compound; space group; theory; result
NpBa₃O₆; C2/m; r²SCAN+U; "closest Np–O contact distance 2.07 Å; closest Ba–O contact distance 2.60 Å"
Co₇Fe₉; Pm3̄m; r2SCAN meta-GGA; "reflectivity at 450 nm 52 %; reflectivity at 550 nm 51 %; reflectivity at 633 nm 54 %; reflectivity at 650 nm 54 %"
Ho3TaO7; C2221; r2SCAN meta-GGA; CBM effective mass 1.60 m0
Rb2CdSiTe4; I-42m; r²SCAN+rVV10; atomic volume 35 Å³ per atom
Yb₄SrSi₅O₁₇; P2₁/m; r2SCAN meta-GGA; "average Bader volume of Sr 18.7 Å³; average Bader volume of Yb 12.6 Å³; average Bader volume of Si 2.8 Å³; average Bader volume of O 15.6 Å³"
AgLa₄; I4/mmm; r2SCAN meta-GGA; "mean Bader charge on lanthanum atoms 0.35 e; mean Bader charge on silver atoms -1.39 e"
Ir₂RhMg₆; P3̄m1; r2SCAN meta-GGA; "electron occupation of the 4d subshell per rhodium atom 9.0; occupied Rh 4d band center relative to the Fermi level -1.89 eV; electron occupation of the 5d subshell per iridium atom 8.7; occupied Ir 5d band center relative to the Fermi level -2.08 eV"
AuRhLa₃O; P2₁/m; r2SCAN meta-GGA; ΔEf -1.6 eV per atom
NpNa₂I₆; R3̄; HSE06 hybrid DFT; calculated band gap Eg 2.3 eV
Ba6Ag3N; P21/c; r2SCAN meta-GGA; "EFG Vzz (N) 0.84 ×10²¹ V/m²; ηQ(N) 0.48; N quadrupolar coupling constant CQ (absolute value) 0.413 MHz; position of the highest-frequency peak in the nitrogen NQR spectrum 0.359 MHz"
NiSr₂H₄; Pmmn; r2SCAN meta-GGA; "hole effective mass along the a axis 1.2 m0; b-axis hole mass mh,b 2.0 m0; hole mass parallel to the c-axis 14 m0"
CuLaSrSe₂S; Cmcm; r²SCAN+rVV10; "energy above the convex hull 30 meV atom⁻¹; cohesive energy Ec 5.00 eV per atom; density 5.36 g/cm3"
orthorhombic GaFeO₃; -; r²SCAN+U; CBM effective mass 11.00 m0
MnP₂O₆; C2/c; r²SCAN+U; "electron effective mass along c 0.48 m0; electron effective mass along b 0.52 m0; me* (⊥ bc) 0.55 m0"
SnMoV₄; Cmmm; r2SCAN meta-GGA; "electron occupation of the 5p subshell per tin atom 3.1; occupied Sn 5p band center relative to the Fermi level -3.77 eV"
Cu₂SrRaO₄; P4/mmm; HSE06 hybrid DFT; calculated minimum direct band gap 2.14 eV